Simulation summary

crystal; space group; case; measured; functional; result
monoclinic ZrMg3O5; C2/m, No. 12; -; -; r2SCAN; "ρ 4.55 g/cm^3; E_hull (compound itself excluded from the hull) 52 meV/atom; energy of cohesion 5.96 eV per atom"
trigonal Sr4S3; P-3m1, No. 164; -; -; r2SCAN; "ρ 3.34 g/cm^3; E_hull (compound itself excluded from the hull) 2 meV/atom; energy of cohesion 4.40 eV per atom; DOS(E_F) 0.13 per eV per atom"
tetragonal FeTh; I4_1/amd, No. 141; -; -; r2SCAN; "ρ 10.63 g/cm^3; energy of cohesion 5.17 eV per atom; DOS(E_F) 0.997 per eV per atom"
ZrTiGe2N5; R3m; -; -; r2SCAN; "ρ 5.63 g/cm^3; E_hull (compound itself excluded from the hull) 90 meV/atom; energy of cohesion 5.58 eV per atom; DOS(E_F) 0.14 per eV per atom"
monoclinic TiHfBa2S6; P2_1/c, No. 14; -; -; r2SCAN+rVV10; "ρ 4.95 g/cm^3; E_hull (compound itself excluded from the hull) 26 meV/atom; energy of cohesion 5.50 eV per atom"
hexagonal Fe3As; P6_3/mmc, No. 194; -; -; r2SCAN; "ρ 7.96 g/cm^3; E_hull (compound itself excluded from the hull) 40 meV/atom; energy of cohesion 4.24 eV per atom; DOS(E_F) 0.54 per eV per atom"
rhombohedral Mg3YN3; R-3m, No. 166; -; -; r2SCAN; "ρ 3.65 g/cm^3; E_hull (compound itself excluded from the hull) 279 meV/atom; energy of cohesion 4.31 eV per atom"
LaPdCu2; Cmcm; -; -; r2SCAN+rVV10; "ρ 8.52 g/cm^3; energy of cohesion 4.61 eV per atom; DOS(E_F) 0.405 per eV per atom"
orthorhombic manganese tellurite; Pnma, No. 62; -; -; r2SCAN+U; "ρ 5.83 g/cm^3; E_hull (compound itself excluded from the hull) 38 meV/atom"
orthorhombic BiSn2Al; Pmm2, No. 25; -; -; r2SCAN+rVV10; "ρ 7.40 g/cm^3; E_hull (compound itself excluded from the hull) 188 meV/atom; energy of cohesion 3.12 eV per atom; DOS(E_F) 0.41 per eV per atom"
hexagonal gallium ferrite; P6_3/mmc, No. 194; -; FeGaO3 (phase not stated): density = 5.53 g/cm³ (Ga(2-x)Fe(x)O3 with x about 1, orthorhombic); r2SCAN+U; "ρ 5.48 g/cm^3; E_hull (compound itself excluded from the hull) 123 meV/atom"
tetragonal SnHgAs2; I-42d, No. 122; -; -; r2SCAN; "ρ 6.83 g/cm^3; E_hull (compound itself excluded from the hull) -7 meV/atom; energy of cohesion 2.41 eV per atom; DOS(E_F) 0.01 per eV per atom"
Li2Nb3O3; C2/m; -; -; r2SCAN; "ρ 5.84 g/cm^3; energy of cohesion 5.78 eV per atom; DOS(E_F) 0.203 per eV per atom"
La3Ag3Al2; Pm; -; -; r2SCAN; "ρ 6.52 g/cm^3; E_hull (compound itself excluded from the hull) 13 meV/atom; energy of cohesion 3.83 eV per atom; DOS(E_F) 0.55 per eV per atom"
monoclinic Ru5Ta3; C2/m, No. 12; spin-restricted; -; r2SCAN; "ρ 14.28 g/cm^3; energy of cohesion 7.24 eV per atom; DOS(E_F) 0.518 per eV per atom"
orthorhombic In3NiCo; C222, No. 21; -; -; LDA; "ρ 9.15 g/cm^3; E_hull (compound itself excluded from the hull) 69 meV/atom; DOS(E_F) 0.92 per eV per atom"
triclinic Fe8ZnCu3O16; P1, No. 1; -; -; r2SCAN+U; "ρ 5.33 g/cm^3; E_hull (compound itself excluded from the hull) 50 meV/atom"
monoclinic Ti2Hf5B2; P2_1/m, No. 11; -; -; r2SCAN; "ρ 10.90 g/cm^3; E_hull (compound itself excluded from the hull) 19 meV/atom; energy of cohesion 6.33 eV per atom; DOS(E_F) 0.58 per eV per atom"
tetragonal AuMnSi2; P4/nmm, No. 129; -; -; r2SCAN; "ρ 9.75 g/cm^3; E_hull (compound itself excluded from the hull) 73 meV/atom; energy of cohesion 4.13 eV per atom; DOS(E_F) 0.22 per eV per atom"
rhombohedral Sn2Sc2O5; R-3m, No. 166; -; -; r2SCAN+rVV10; "ρ 5.55 g/cm^3; E_hull (compound itself excluded from the hull) 228 meV/atom; energy of cohesion 5.89 eV per atom"
hexagonal MnLa6Te2; P-62m, No. 189; -; -; r2SCAN; "ρ 6.48 g/cm^3; E_hull (compound itself excluded from the hull) 41 meV/atom; energy of cohesion 4.26 eV per atom; DOS(E_F) 0.97 per eV per atom"
orthorhombic Al2FeNiS5; P222_1, No. 17; -; -; r2SCAN+rVV10; "ρ 3.62 g/cm^3; E_hull (compound itself excluded from the hull) 34 meV/atom; energy of cohesion 4.53 eV per atom; DOS(E_F) 0.19 per eV per atom"
orthorhombic Cu2NiZr; Pmmn, No. 59; -; -; r2SCAN; "ρ 8.39 g/cm^3; E_hull (compound itself excluded from the hull) 44 meV/atom; energy of cohesion 4.77 eV per atom; DOS(E_F) 0.53 per eV per atom"
Ca3Ga3As4; C2/m; -; -; r2SCAN; "ρ 4.36 g/cm^3; E_hull (compound itself excluded from the hull) 65 meV/atom; energy of cohesion 3.51 eV per atom"
tetragonal TiSeF8; I-4, No. 82; -; -; r2SCAN+rVV10; "ρ 3.05 g/cm^3; E_hull (compound itself excluded from the hull) -1 meV/atom; energy of cohesion 4.22 eV per atom"
monoclinic HfNiCuO4; P2/c, No. 13; -; -; r2SCAN+U; "ρ 8.02 g/cm^3; E_hull (compound itself excluded from the hull) 74 meV/atom"
orthorhombic Mo2MgO4; Ima2, No. 46; -; -; r2SCAN+U; ρ 5.51 g/cm^3
trigonal Zn3Cd2O5; P3m1, No. 156; -; -; r2SCAN; "ρ 6.74 g/cm^3; E_hull (compound itself excluded from the hull) 23 meV/atom; energy of cohesion 3.54 eV per atom; DOS(E_F) 0.04 per eV per atom"
trigonal CBi2; P-3m1, No. 164; -; -; HSE06+D3; ρ 9.33 g/cm^3
orthorhombic CdAuCuO; Pmma, No. 51; -; -; r2SCAN; "ρ 10.08 g/cm^3; E_hull (compound itself excluded from the hull) 202 meV/atom; energy of cohesion 3.26 eV per atom; DOS(E_F) 0.17 per eV per atom"
VMnAu; P4/nmm; -; -; PBEsol; "ρ 12.42 g/cm^3; E_hull (compound itself excluded from the hull) 186 meV/atom; DOS(E_F) 0.77 per eV per atom"
monoclinic Ir5CaSi3; P2_1/m, No. 11; -; -; r2SCAN; "ρ 13.17 g/cm^3; E_hull (compound itself excluded from the hull) 42 meV/atom; energy of cohesion 6.53 eV per atom; DOS(E_F) 0.32 per eV per atom"